acid-assisted (H3O⁺) Si–N bond breaking by H2O at Si(OH)2-NH in the Si3N4 model ring Si(OH)2NH(SiH2NH) in aqueous medium, 3 further explicit waters, etchant at 1 mol/L, associative path
functional: PBE0-D3(BJ)/SMD//B3LYP-D4
remark: this method missed its lab check
relative Gibbs energy of the pre-reactive complex (25 °C, separated reactants as zero): -4.7 kJ mol⁻¹
free energy of the Si–O bond-forming transition state TS1 relative to the isolated reactants at 25 °C: 9.0 kJ mol⁻¹
free-energy difference at 25 °C (first intermediate, an adduct, minus separated reactants): -29.5 kJ mol⁻¹
Gibbs free energy of the second intermediate (adduct) relative to the separated reactants at 25 °C: -26.2 kJ mol⁻¹
Gibbs free energy of the product complex relative to the separated reactants at 25 °C: -109.5 kJ mol⁻¹

the gas-phase dissociative electron attachment e⁻ + IrMe2 → IrMe⁻ + CH3
functional: ωB97M-V//ωB97X-D3(BJ)
remark: not checked against measurements
thermochemical onset at 0 K: 1.63 eV

a single Nb adatom on Mo(110)
functional: r²SCAN+rVV10
nearest Mo neighbor distance at the minimum-energy binding site: 2.48 angstrom
vertical distance above the outermost atom of the clean surface, at the minimum-energy site: 1.90 angstrom
Bader charge in the ground-state adsorption site: 0.33 e
absolute Hirshfeld spin moment of the adatom at its most stable site: 0.00 Bohr magnetons

a free-standing (010) film of 2 cation layers cut from polar orthorhombic (Pca21) Hf0.5Zr0.5O2, polar axis c, Hf and Zr in alternate planes, with 2 × (O replaced by 2 F) on each face per 27 Å² cell
functional: LDA on r²SCAN+rVV10 geometries
remark: not checked against measurements; it may have no barrier to the lower form; only metastable
surface energy (mean of both faces, relative to the crystal and free HF and H2O at 0 K): -0.95 J/m²
relative energy ΔE with the bulk m-phase (P21/c) and isolated HF and H2O at 0 K as reference states: -746.3 meV per cation
absolute electrostatic potential energy difference between the vacuum regions on either side of the slab: 0.00 eV